[r2SCAN+rVV10] coincidence interface of Al3Sc(111) with Ti(0001), commensurate 1:4 supercell, rotated 0°, with Ti strained -1.6%/-1.6% (remark: the same calculation in r2SCAN missed its lab check; an idealized interface): adhesion energy = 3.77 J/m2
[RPBE] Mo (bcc)–NbSi2 (C40) heterojunction with (110)/(0001) interface planes, written bottom/top, 11:4 surface unit cells matched, mismatch strain up to 2.4%, each crystal twisted by 11° from the previous one (close-packed rows) (remark: the same calculation in r2SCAN missed its lab check; an idealized interface): work of adhesion between lower Mo and upper NbSi2 = 3.68 J/m2
[RPBE] bcc Mo(110) / 4 atomic planes of W2N (fcc metal with ordered N in half of its octahedral holes)(001) / bcc Mo(110) junction, bottom layer first, near-coincidence cell with 8, 3 and 8 surface unit cells, strain no more than 2.6%, twist angles between neighbouring crystals' close-packed directions θ_1 = 8°, θ_2 = 8° (remark: the same calculation in r2SCAN missed its lab check; an idealized interface; a layer is distorted or partly rebuilt; a lower structure may exist): W_ad between the W2N and the upper Mo = 4.12 J/m2
[r2SCAN+rVV10] coincidence interface of tetragonal MoSi2(110) with Ta-terminated WC-type TaN(0001), 4:9 lattice match, 0.1° rotation, strains of 2.8% and 2.5% in TaN (remark: the same calculation in r2SCAN missed its lab check; an idealized interface): adhesion energy = 5.17 J/m2
[RPBE] bcc Ta(110) / bcc W(110) junction, bottom-up layer order, up to 2.1% applied strain, close-packed rows parallel (remark: the same calculation in r2SCAN missed its lab check; an idealized interface): W_a for W over Ta = 5.71 J/m2
[DFT-PBEsol] bcc molybdenum (110) junction with a 3-atomic-plane N-terminated rock-salt TiN(111) liner, stacking listed from the bottom, 10:9:10 coincidence supercell, up to 0.9% strain, close-packed rows aligned (remark: the same calculation in r2SCAN missed its lab check; an idealized interface): W_ad between the TiN and the upper Mo = 5.46 J/m2
[RPBE] the bcc W(110) / 7 atomic planes of N-terminated rock-salt TiN(111) / bcc W(110) junction, listed from the bottom up, matched at 10:9:10 surface cells, strained by up to 1.3%, close-packed rows parallel (remark: the same calculation in r2SCAN missed its lab check; an idealized interface): W_ad between the TiN and the upper W = 3.72 J/m2
[RPBE] W-terminated WC-type WC(0001) / bcc W(110) junction, bottom-up, matched 14:15 in-plane cells, ≤ 1.4% lattice strain, aligned close-packed directions (remark: the same calculation in r2SCAN missed its lab check; an idealized interface): work of adhesion W_ad of the WC (lower)/W (upper) interface = 5.26 J/m2